DFT results

Compound; Space group; Theory; Calculated band gap [eV]
CuHgInTe3; Cc; r²SCAN+rVV10; 0.08